Computed values

We ran HSE06 on r2SCAN+rVV10 geometries on anatase TiO2 with 1 Sr for Ti and 2 Ta for Ti in 16 formula units (lowest arrangement found, stress-free) (remark: the same calculation in r2SCAN+rVV10 missed its lab check; the rutile cell can't hold a distortion that may lower it; these methods wrongly put other TiO2 phases below rutile) and found that its energy relative to the rutile phase is -106.8 meV per formula unit.
We ran HSE06 on r2SCAN+rVV10 geometries on (Sc, Mo) co-doped TiO2 in the α-PbO2 structure (2 Sc and 1 Mo on Ti sites per 16 f.u.) (stress-free, lowest-energy arrangement identified) (remark: the same calculation in r2SCAN+rVV10 missed its lab check; the rutile cell can't hold a distortion that may lower it; these methods wrongly put other TiO2 phases below rutile; the α-PbO2-type cell's phonons weren't tested) and found that its energy relative to the rutile phase is -25.2 meV per formula unit.